Computed values

Task: estimate the DFT (r2SCAN) result for Al3 Au4 La1 [P4/mmm] (on the lattice of LaAu4Ga3).
Answer: elastic stiffness coefficient c44 23.24 GPa, Poisson's ratio (Hill) 0.378, polycrystalline P-wave velocity 3.607 km s⁻¹, speed of sound (shear waves, polycrystal) 1.599 km s⁻¹ and elastic Debye temperature θD 197.6 K

Q: What does MACE-MPA-0 (machine-learned potential) give for MgSnCl6 [P312]?
A: The elastic stiffness coefficient c44 is 15.29 GPa, the Poisson's ratio (Hill) is 0.265, the polycrystalline P-wave velocity is 4.037 km s⁻¹, the speed of sound (shear waves, polycrystal) is 2.281 km s⁻¹ and the elastic Debye temperature θD is 260.8 K.

Q: What does MACE-MPA-0 (machine-learned potential) give for FeNi6Zn [P4/mmm]?
A: The elastic stiffness coefficient c44 is 121.3 GPa, the Poisson's ratio (Hill) is 0.298, the polycrystalline P-wave velocity is 5.862 km s⁻¹, the speed of sound (shear waves, polycrystal) is 3.143 km s⁻¹ and the elastic Debye temperature θD is 465.8 K.

Q: What does SevenNet-l3i5 (machine-learned potential) give for Al2 N4 Sc1 Y1 [R3m]?
A: The elastic stiffness coefficient c44 is 108.0 GPa, the Poisson's ratio (Hill) is 0.298, the polycrystalline P-wave velocity is 8.149 km s⁻¹, the speed of sound (shear waves, polycrystal) is 4.370 km s⁻¹ and the elastic Debye temperature θD is 659.0 K.

Task: estimate the PET-MAD-S 1.6 (machine-learned potential) result for Ge7 S6 Se1 [R-3].
Answer: elastic stiffness coefficient c44 39.36 GPa, Poisson's ratio (Hill) 0.081, polycrystalline P-wave velocity 3.849 km s⁻¹, speed of sound (shear waves, polycrystal) 2.599 km s⁻¹ and elastic Debye temperature θD 304.4 K

Q: What does SevenNet-l3i5 (machine-learned potential) give for C4 Ga4 Si1 [P63mc] (on the lattice of Al4SiC4)?
A: The elastic stiffness coefficient c44 is 72.96 GPa, the Poisson's ratio (Hill) is 0.305, the polycrystalline P-wave velocity is 7.289 km s⁻¹, the speed of sound (shear waves, polycrystal) is 3.860 km s⁻¹ and the elastic Debye temperature θD is 569.9 K.

Task: estimate the PET-OMat-S (machine-learned potential) result for Hf1 Ni1 O6 Sr2 [P4/mmm].
Answer: elastic stiffness coefficient c44 58.11 GPa, Poisson's ratio (Hill) 0.263, polycrystalline P-wave velocity 6.005 km s⁻¹, speed of sound (shear waves, polycrystal) 3.408 km s⁻¹ and elastic Debye temperature θD 479.1 K

Task: estimate the MACE-MPA-0 (machine-learned potential) result for Ru2CuNiAl4 [P4mm].
Answer: elastic stiffness coefficient c44 96.93 GPa, Poisson's ratio (Hill) 0.268, polycrystalline P-wave velocity 6.469 km s⁻¹, speed of sound (shear waves, polycrystal) 3.641 km s⁻¹ and elastic Debye temperature θD 511.3 K